First-principles data

RhCo₂ in P4/nmm, no. 129
functional: SevenNet-l3i5 (machine-learned potential)
formation energy from the elements: -0.03 eV atom⁻¹

NaLuPo2 in R-3m
functional: PBEsol+D3
hole effective mass (harmonic mean over directions): 0.174 m0

CdAlAsSe in R3m, Sn substituting for Al, 1 in 7
functional: vdW-DF-cx
remark: doubtful: it includes the strain energy of another functional's geometry
substitution energy E_sub: 1.67 eV

HfNbMnCo in F4̄3m, no. 216, Hf_Mn⁰ center, 32-atom cell
functional: DFT-PBEsol
average outward breathing displacement of the defect's nearest neighbours: 0.080 Å
largest displacement magnitude among host-lattice atoms: 0.082 Å